Computed values

Al(CH<sub>3</sub>)<sub>2</sub>F on the (321) surface of molybdenum; RPBE//rev-vdW-DF2 (remark: the same calculation in rev-vdW-DF2 missed its lab check on binding energies); harmonic-oscillator adsorption free energy at 10 Pa, 200 °C: 0.12 eV; harmonic-oscillator adsorption free energy at 10 Pa, 300 °C: 0.41 eV; harmonic-oscillator adsorption free energy at 10 Pa, 400 °C: 0.70 eV